Calculated properties

1. chalcopyrite CuBSe2 [I-42d], (110) surface, 3.7 Å film: HSE06 hybrid DFT CBM depth below vacuum 3.43 eV
2. CsPbI3 [Cmcm], (110) surface, 9.0 Å film: DFT-LDA CBM depth below vacuum 3.49 eV
3. monoclinic MgTl2Cl4(010) slab [C2/m], 9.5-Å-thick slab: MS0 CBM depth below vacuum 2.86 eV
4. tetragonal Sr5Se4Te(100) slab [I4/m], 5.0-Å-thick slab: r2SCAN meta-GGA CBM depth below vacuum 1.73 eV
5. rhombohedral FrLuS2(11-20) slab [R-3m], 4.0-Å-thick slab: r²SCAN+SOC CBM depth below vacuum 1.85 eV
6. rhombohedral MgAgCl3(11-20) slab [R-3], 9.7-Å-thick slab: SOGGA CBM depth below vacuum 4.09 eV
7. In2Ga2BAs5 [I-4m2], (100) surface, 7.9 Å film: HISS CBM depth below vacuum 4.12 eV
8. α-Ga2O3(0001) slab [R-3c], 6.7-Å-thick slab: DFT-LDA CBM depth below vacuum 4.42 eV; vs observed: Ga2O3 (C2/m): electron affinity = 4 eV (approximate)